Calculated properties

According to hybrid DFT (HSE06), an O vacancy with 2 neighboring O replaced by 2 N, near the a-SiO$_{2}$/a-InGaZnO$_{4}$ interface (1.3 Å into the a-InGaZnO$_{4}$ from interface 1) (remark: one site in one model; this method missed its lab check) has a Fermi-contact term A$_{iso}$ for N-14, atom of highest spin density, q = +1 of 28.1 MHz.
At the PBE0-D3(BJ) on r2SCAN+rVV10 geometries level, the reaction Si-H + H2O → Si-OH + H2 of one molecule with one Si-H bond in Si-rich a-SiN:H with 13 at.% H (Si$_{52}$N$_{56}$H$_{16}$ model) (lowest value found among bonds of this type) (remark: barely checked against measurements; the glass is a bond-switching model; probably about 0.2 eV too low, to judge by coupled cluster on molecules) shows a TS energy (relative to the isolated molecule and bare glass) of 0.73 eV.
According to r2SCAN+rVV10//rev-vdW-DF2, CH$_{3}$CHC* → CH$_{2}$CHC* + H* on Al/Sc-terminated Al$_{3}$Sc(111) (remark: not checked against measurements) has a ΔE$_{r}$ (each adsorbed species calculated separately) of 0.24 eV.
At the CCSD(T)//ωB97X-D3(BJ) level, the gas-phase dissociation AlH(NEtMe2) → Al(NEtMe2) + H (remark: not checked against measurements) shows a BDE(0 K) of 3.15 eV.
According to RPBE//rev-vdW-DF2, CH$_{3}$CH$_{2}$CH$_{2}$* → CH$_{3}$CHCH$_{2}$* + H* on N/Ti-terminated TiN(100) has an activation energy from the adsorbed reactant of 1.17 eV.
At the scalar-relativistic r2SCAN level, a neutral Ca atom interacting with a second neutral Ca atom in vacuum (lowest electronic state found, unrestricted calculation) shows a ⟨S**2⟩ at r = 3 Å of 1.16, a ⟨S**2⟩ at r = 3.25 Å of 1.17, a ⟨S**2⟩ at r = 3.5 Å of 0.16 and a ⟨S**2⟩ at r = 3.75 Å of 0.11.
According to DFT (r2SCAN), Ti migration by the interstitial mechanism in C (Fd-3m) (path: the lowest for long-range travel, charge 0) (remark: this method missed its lab check) has a migration volume (positive if pressure raises the barrier) of 0.1 Å^3, a ∂E$_{m}$/∂ε$_{biax}$ in the (001) plane, tensile strain positive of -6 meV/%, a lowest (signed) strain coefficient of the migration energy among orientations, under uniaxial tension along [110] of -259 meV/% and an upper limit over orientations of the slope of hopping barrier versus tensile strain, uniaxial loading along [110] of 253 meV/%.
According to ωB97M(2)//PBE0-D3(BJ), the gas-phase reaction Al(iPr-amd)(CH3)2 → Al(CH3)3 + CH3CH(CH3)NCNCH(CH3)CH3 (iPr-amd: N,N'-diisopropylacetamidinate) (remark: the same calculation in ωB97M-V missed its lab check on main-group barriers; the saddle lies below the separated products; a bond opens before this saddle, over an unknown barrier) has a ΔH‡ at 298 K for one step of 252.8 kJ/mol.
According to ωB97M(2)//PBE0-D3(BJ), the gas-phase reaction TaCl3 → TaCl2 + Cl (remark: a ground state's spin is unsure) has an enthalpy of bond dissociation at 298 K of 462.6 kJ/mol.
At the harmonic transition-state theory on RPBE//rev-vdW-DF2 level, CH$_{3}$NH$_{2}$(ads) → CH$_{3}$NH(ads) + H(ads) on the W(110) surface shows a log10 of the rate constant of the forward reaction in s⁻¹ at 200 °C of 3.9, a log10 of the rate constant of the forward reaction in s⁻¹ at 300 °C of 5.5, a log10 of the rate constant of the forward reaction in s⁻¹ at 400 °C of 6.6, a common logarithm of the rate constant of the back reaction in s⁻¹ per site, at 300 °C and unit coverages of -0.9 and a log10 of the probability of reaction per surface impingement from the gas at 300 °C of -5.1.
According to HSE06 ΔSCF, a Si atom (bonded to 4 O at 1.60 to 1.62 Å; 3.9 Å into the amorphous SiO2 from the interface) in a stack of SiO$_{2}$/Si$_{0.75}$Ge$_{0.25}$(110) stack with the Si$_{0.75}$Ge$_{0.25}$ coherently strained to silicon (remark: atoms' shifts narrowly missed their lab check; one small model of the interface; the frozen core made Si's shifts 12% too large in test molecules; includes this model's interface dipole) has a ΔBE(Si 2p) vs. the Si$_{0.75}$Ge$_{0.25}$ interior mean of 3.73 eV.
At the ωB97M-V//PBE0-D3(BJ) level, the gas-phase reaction Ga(hfac) + H2O → Ga(OH) + Hhfac (hfac: hexafluoroacetylacetonato) (remark: not checked against measurements) shows a heat of reaction at 298 K (ΔH, negative if exothermic) of 65.5 kJ/mol, a reaction Gibbs energy, Δ$_{r}$G, at T = 298 K and p = 1 bar of 59 kJ/mol, a reaction Gibbs energy, Δ$_{r}$G, at T = 500 K and p = 1 bar of 54 kJ/mol and a reaction Gibbs energy, Δ$_{r}$G, at T = 700 K and p = 1 bar of 49 kJ/mol.
According to B3LYP-D4/C-PCM, the intermediate in the aqueous cleavage of the Si-H bond of Si-H at a corner of a ten-atom cage cut from silicon and capped with H, as on a (111) face (a cluster model of silicon) by OH⁻ (3 further explicit waters, etchant at 1 mol/L, associative path; at this point: adduct) has a Si–H_LG distance (LG: leaving group) of 1.491 Å, a Si-O bond length (entering group) of 1.783 Å and an angle between the newly formed bond and the leaving-group bond of 98 °.
At the ωB97M-V with measured sublimation enthalpies level, the reaction 1/3 [CuI]3(g) → Cu(s) + 1/2 I2(g) (remark: this method missed its lab check) shows an enthalpy of reaction at 298 K of 0.39 eV.
At the ωB97M-V//ωB97X-D3(BJ) level, the gas-phase dissociative electron attachment e⁻ + nBuOH → CH3CH2CH2CH2O + H⁻ (parent molecule: 1-butanol) (remark: not checked against measurements) shows a thermodynamic energy threshold E$_{thr}$ at 0 K of 3.56 eV.
At the ωB97M-V//r2SCAN+rVV10 with a CCSD(T) cluster correction level, the reaction GeH4(g) + Cl* → H* + GeH3Cl(g) (exchange with a surface group; the two bonds swap partners) at a surface Si atom on Cl-covered Si(001)-2×1, strained by −1.5% in its plane (2.29 nm² cell) (remark: not checked against measurements; includes a rearrangement after desorption) shows an overall kinetic barrier for reaction and desorption (largest cumulative climb between any state and a later one) of 1.85 eV.